## InP, Bi_{P}, uncharged
r²SCAN results
distance between Bi and its 4 nearest In neighbours: 2.81 Å
k_stretch(Bi–In) for the 4 nearest In atoms: 6.1 eV/Å²